With one-shot HSE06 on r2SCAN+rVV10 orbitals and geometries, we obtain for a free-standing (110) film of 6 cation layers cut from tetragonal (P42/nmc) HfO2 (indexed on a 3.6 × 3.6 × 5.2 Å cell, with 1 NH3 taken up on each face per 26 Å² cell) (remark: this method missed its lab check; it may have no barrier to the lower form; sensitive to the arrangement of H; only metastable; the k-mesh can miss a band edge) an IP (bulk VBM, average of both sides) of 7.46 eV.
With one-shot HSE06 on r2SCAN+rVV10 orbitals and geometries, we obtain for a free-standing (101) film of 8 cation layers cut from polar orthorhombic (Pca21) ZrO2 (polar axis c, with 1 × (O replaced by NH) on each face per 37 Å² cell) (remark: not checked against measurements; it may have no barrier to the lower form; sensitive to the arrangement of H; only metastable; the k-mesh can miss a band edge) an IP of the P+ surface of 5.32 eV, an electron affinity E_vac − EC on the side with negative bound polarization charge of 3.02 eV and a calculated electronic band gap (counting any surface states) of 3.90 eV.
Calculations on a substrate-free Hf0.5Zr0.5O2 film with a thickness of 6 cation layers, cut parallel to the (100) plane of the polar Pca21 crystal (polar axis c, Hf and Zr in alternate planes, 1×2 cell, bare, doped with 1 N for O and 1 F for O per 51 Å² cell, dopants in the second cation layer at the face with the lower vacuum level before doping) with one-shot HSE06 on r2SCAN+rVV10 orbitals and geometries (remark: not checked against measurements; the doped film is only metastable; the k-mesh can miss a band edge) yield an ionisation energy at the face with the higher vacuum level before doping of 8.36 eV, an IP (face with the lower vacuum level prior to doping) of 7.79 eV, an EA on the side with the higher vacuum level before dopant incorporation of 3.56 eV, an EA, face with the lower undoped vacuum level of 3.00 eV and a calculated electronic band gap (counting any surface states) of 4.79 eV.